First-principles data

We ran DFT (r2SCAN) on BaAg2Ga2 (I4/mmm) and found that its interband ε2 (3 eV) is 7.6 and its interband ε2 (5 eV) is 7.4.
When Li2BPDC (P21/c) is calculated with r²SCAN+SOC, the valence spin splitting is 0.00 meV, the valence spin splitting coefficient α is 0.00 eV Å, the conduction spin splitting is 0.00 meV and the conduction spin splitting coefficient α is 0.00 eV Å.
When Rb3Y(AsO4)2 (P-3m1) is calculated with hybrid DFT (HSE06), the calculated least direct gap is 5.89 eV and the calculated band gap with spin-orbit coupling is 5.76 eV.
When C9H14N4O4 (P21) is calculated with r²SCAN+rVV10, the distance to the next valence band is 0.00 eV.